tetragonal Y4TiCo5 (P4/mmm, #123) by r²SCAN -> ΔEf -0.1 eV atom⁻¹
monoclinic ScPt2Al2 (P21/m, #11) by r²SCAN -> ⟨ε2^inter⟩ (800–2500 nm) 27
hexagonal BaY2Si6 (P6/mmm, #191) by r²SCAN -> average net Bader charge per Ba atom 1.06 e, average net Bader charge per Y atom 1.66 e, average net Bader charge per Si atom -0.73 e
La8Sb3Te4Se (R-3m) by r2SCAN+rVV10 -> Bader volume averaged over La sites 24.6 Å3, Bader volume averaged over Sb sites 43.4 Å3, Bader volume averaged over Te sites 43.3 Å3, Bader volume averaged over Se sites 35.6 Å3